DFT results

We ran DFT (PBE) on a sheet of AlPN2 (+0.8% biaxial strain in its plane) and found that its valence band maximum below the vacuum level is 5.9 eV.

When an isolated sheet of WSSe is calculated with DFT (PBEsol) (remark: doubtful), the valence band maximum below the vacuum level is 5.1 eV.

When a sheet of InS (on the lattice of InSe) is calculated with PBE+D2, the valence band maximum below the vacuum level is 6.3 eV.

We ran PW91 on an isolated sheet of tin diselenide and found that its valence band maximum below the vacuum level is 6.1 eV.